MgCdZnTe<sub>3</sub> (P3m1) / DFT (PBEsol) / calculated largest energy gap near the Fermi level: 0.958 eV / calculated energy gap between occupied and unoccupied states: 0.958 eV
GeHfO<sub>4</sub> (P6<sub>3</sub>mc) / DFT-LDA / calculated largest energy gap near the Fermi level: 4.757 eV / calculated energy gap between occupied and unoccupied states: 4.757 eV
Mo<sub>4</sub>SSe<sub>3</sub>Te<sub>4</sub> (P3m1), neutral Te on the Se site (site 2 of 3), calculated in a cell of 48 atoms / r2SCAN meta-GGA / calculated largest energy gap near the Fermi level: 0.240 eV / calculated energy gap between occupied and unoccupied states: 0.240 eV
ordered GaTe<sub>0.75</sub>S<sub>0.25</sub> (P3m1), with -2% equibiaxial strain applied parallel to (0001) / DFT (PBE) / calculated largest energy gap near the Fermi level: 0.574 eV / calculated energy gap between occupied and unoccupied states: 0.574 eV
2H-CuInO<sub>2</sub>, neutral Cu vacancy defect, calculated in a cell of 32 atoms / HSEsol / calculated largest energy gap near the Fermi level: 1.419 eV / calculated energy gap between occupied and unoccupied states: 0.000 eV / cell spin magnetic moment: 0.999 μ_B / maximum site-projected spin moment: 0.205 μ_B
Sc<sub>2</sub>GaAlN<sub>4</sub> (P3m1), neutral N vacancy defect (next to 4 Sc), calculated in a cell of 32 atoms / HSEsol / calculated largest energy gap near the Fermi level: 1.080 eV / calculated energy gap between occupied and unoccupied states: 0.532 eV / cell spin magnetic moment: 1 μ_B / maximum site-projected spin moment: 0.118 μ_B
GeSi<sub>2</sub>N<sub>4</sub> (Pm), In dopant on a Ge site (site 2 of 2), substitution level 1/4 / DFT (PBEsol) (remark: doubtful: the moment doesn't fit the electron count, so bands are partly filled on this k-mesh) / calculated largest energy gap near the Fermi level: 3.212 eV / calculated energy gap between occupied and unoccupied states: 0.000 eV
HfZrSn<sub>2</sub>S<sub>8</sub> (P3m1) / DFT (PBE) / calculated largest energy gap near the Fermi level: 0.932 eV / calculated energy gap between occupied and unoccupied states: 0.932 eV